Computed values

Compound & System & Method & Length of its Cl-Ge bond to the surface (before the kick) [Å] & Bader charge of the kicked Cl (before the kick) [e] \\
\hline
Cl-passivated 2×1 Ge(100) surface with each dimer atom capped by a single Cl & recoil ejection of Cl from the surface, Cl on top of the slab with 1 Cl-Ge bond to the surface, kicked 25° off the outward normal along a random unobstructed azimuth, 1.28 nm² lateral cell, 0 K & DFT-r2SCAN & 2.16 & -0.49 \\